DFT results

WC predicts that Sn4PbSiN2 (P2/m) has a volume per atom of 20.0 Å^3/atom. SevenNet-0 (machine-learned potential) gives hexagonal GaMo3C2 (P6_3/mmc) a volume per atom of 12.5 Å^3/atom. rev-vdW-DF2 gives monoclinic SnGeSTe (Pm) (+1.5% axial strain in the [010] direction) a volume per atom of 26.6 Å^3/atom. DFT (PBEsol) gives monoclinic Hg3CdMg2O6 (C2/m) a volume per atom of 14.2 Å^3/atom.